(001) rock salt zinc monoxide surface, d_slab = 10.7 Å / PW91 / electron affinity χ 4.3 eV [experimental value: ZnO (wurtzite, P63mc): electron affinity 4.35 eV]
ordered BiSbSe1.5Te1.5 (space group Cm), 2D slab, 3 monolayers / PBE+D3(BJ) (remark: doubtful) / electron affinity χ 5.1 eV